DFT results

optB88-vdW//rev-vdW-DF2 run on reaction CH2NH2* → CH2* + NH2* on Mo/Si-terminated tetragonal MoSi2(110) (remark: not checked against measurements) finished: surface reaction energy ΔE, each adsorbate in its own cell = -0.65 eV
RPBE ΔSCF on r2SCAN+rVV10 geometries run on p(2×1)-O/Mo(110) (0.5 ML, threefold hollow), C atom (in C6H6, which has no bond to the surface; bonded to H and 2 C; one of 6 alike) of reacted Mo(C6H6)2 (split into C6H6Mo (on Mo and O) and C6H6 (with no bond to the surface)), coverage 0.89 per nm² (remark: not checked against measurements; other products may be lower; a charge-transfer final state, so the main line may lie higher) finished: core-level C 1s binding-energy shift (relative to C bonded to H, 2 C and Mo in gaseous Mo(C6H6)2, after adding the adsorbate-free surface's work function) = -0.58 eV
DD-PBE0 run on interstitial oxygen in amorphous indium gallium zinc oxide (In:Ga:Zn = 4:1:1), at a site where it rests at charge 0 as a peroxide ion, with O bonded to In at 2.12 Å, Ga at 2.18 Å, and O bonded to Zn at 1.97 Å, In at 2.12 Å (remark: a learned potential made the glass; not checked against measurements, and a related check on crystals missed; a single hole may be bound too weakly; one site in one model; includes a lasting rearrangement of the glass; a lower form of another sort isn't counted) finished: transition level ε(0/-1) measured down from the CBM = 1.09 eV, transition level ε(-1/-2) measured down from the CBM = 1.77 eV, transition level ε(0/-1) measured from the VBM = 1.88 eV, transition level ε(-1/-2) measured from the VBM = 1.20 eV
r²SCAN run on ZrN (Fm-3m), Sn migration by the vacancy mechanism, on N's site, paired with a vacancy of N (remark: this method missed its lab check) finished: extrinsic diffusion activation energy (fixed vacancy concentration) = 2.87 eV
transition-state theory on r2SCAN+rVV10 run on hydroxylated monoclinic ZrO2(-111) with 4.5 bridging OH/nm², reaction O-H* + MoO2Cl2 → O-MoO2Cl* + HCl (first ligand exchange), 1.33 nm² cell (remark: this method missed its lab check on barriers) finished: common logarithm of the rate constant in s⁻¹ for the adsorbed reactant to cross the barrier at 100 °C = 6.6, common logarithm of the rate constant in s⁻¹ for the adsorbed reactant to cross the barrier at 200 °C = 7.9, common logarithm of the rate constant in s⁻¹ for the adsorbed reactant to cross the barrier at 300 °C = 8.7, common logarithm of the rate constant in s⁻¹ for the adsorbed reactant to cross the barrier at 400 °C = 9.3
HSE06 (partly with r2SCAN force constants) + T-matrix and Boltzmann transport run on diamond (C), manganese at a substitutional site, charge -1, no free-carrier scattering, 1e20 defects/cm³ (remark: the same calculation in r2SCAN missed its lab check on dopants that give free carriers; from a small supercell, whose images affect the defect strongly) finished: kL (T = 300 K, boundary scattering length 20 nm) = 63.2 W m⁻¹ K⁻¹, kL (T = 300 K, boundary scattering length 100 nm) = 169 W m⁻¹ K⁻¹, kL (T = 300 K, boundary scattering length 1000 nm) = 325 W m⁻¹ K⁻¹
r²SCAN run on O vacancy near the interface of orthorhombic Hf0.5Zr0.5O2(100) on amorphous SiO2, 4.5 Å into the orthorhombic Hf0.5Zr0.5O2 from interface 2, at a site bonded to 1 Hf + 2 Zr (remark: one site in one model; the same calculation in HSE06 missed its lab check) finished: Et − EV (+2/+1, o-Hf0.5Zr0.5O2) = 2.73 eV, Et − EV (+1/0, o-Hf0.5Zr0.5O2) = 3.28 eV, Et − EV (0/-2, o-Hf0.5Zr0.5O2) = 4.27 eV
r2SCAN+rVV10//rev-vdW-DF2 run on CCO_ads on iridium (111) (remark: the same calculation in rev-vdW-DF2 missed its lab check) finished: ΔE_form with CH4, H2O and H2 gases as the energy reference = 3.04 eV
PBEsol ΔSCF on r2SCAN+rVV10 geometries run on am-SiO2 with a surface OH concentration of 4.1 per nm², O atom (bonded to C and Al, and to Si of the surface) of intact adsorbed AlMe2(OiPr), coverage 0.69 per nm² (remark: its lab check passed, but had no case like this; one small patch, and a learned potential made the glass; the surface is metastable, as it has a lower form; at best metastable, as a reacted form is lower) finished: O 1s XPS binding energy referred to the vacuum level of the surface before adsorption and calibrated to a single measured peak = 538.73 eV, O 1s core-level shift with respect to the substrate line = 0.57 eV
PBEsol on HSE06 geometries run on ordered Hf0.5Zr0.5O2 (Pc, monoclinic), C_O, polar orthorhombic phase, Hf and Zr in alternate (001) planes, charge -1, spin 1/2, on the O site with 2 Hf and 2 Zr at a mean 2.19 Å, about C1 symmetry (remark: this charge is never the stable one) finished: N↑ − N↓ summed over all C atoms = 0.61 electrons, N↑ − N↓ summed over all Hf atoms = 0.05 electrons, N↑ − N↓ summed over all O atoms = 0.24 electrons, N↑ − N↓ summed over all Zr atoms = 0.10 electrons
rev-vdW-DF2 run on SiBrI3 adsorbed on Si-terminated TaSi2(10-12) (remark: some starts fell apart, so it may be short-lived) finished: adsorption zero-point energy difference, adsorbed minus free state = 0.01 eV, net Bader charge of the adsorbate = -0.07 e, ΔΦ upon adsorption (1 adsorbate per 1.53 nm²) = -0.36 eV, upper end of the adsorbate's harmonic vibrational spectrum = 431 cm⁻¹
CCSD(T)//ωB97X-D3(BJ) run on the gas-phase dissociative electron attachment e⁻ + FeI2 → FeI + I⁻ (remark: not checked against measurements; a ground state's spin is unsure) finished: 0 K thermochemical threshold energy = 0.41 eV
scalar-relativistic r2SCAN run on two-atom system of uncharged F and Se in free space, lowest electronic state found, relative to the separate atoms (remark: not checked against measurements) finished: pair interaction energy at an interatomic distance of 0.45 Å = 847.1 eV, pair interaction energy at an interatomic distance of 0.5 Å = 623.5 eV, pair interaction energy at an interatomic distance of 0.6 Å = 360.3 eV, pair interaction energy at an interatomic distance of 0.7 Å = 215.8 eV, pair interaction energy at an interatomic distance of 0.8 Å = 125.7 eV, pair interaction energy at an interatomic distance of 0.9 Å = 70.94 eV
ωB97M-V//ωB97X-D3(BJ) run on the gas-phase dissociative ionization e⁻ + Mo(OMe) → Mo + OCH3⁺ (rearranged) + 2 e⁻ (remark: not checked against measurements) finished: 0 K thermochemical threshold energy = 10.19 eV
ωB97M-V//ωB97X-D3(BJ) run on gaseous BH2(OtBu), name: (tert-butoxy)borane (remark: not checked against measurements) finished: vertical ionization energy = 10.48 eV, adiabatic ionization energy = 9.73 eV
r²SCAN run on monoclinic HfO2 (P21/c), Y on Hf's site finished: net atomic charge of Y from Bader analysis, defect charge state +1 = 2.23 e, net atomic charge of Y from Bader analysis, defect charge state -1 = 2.23 e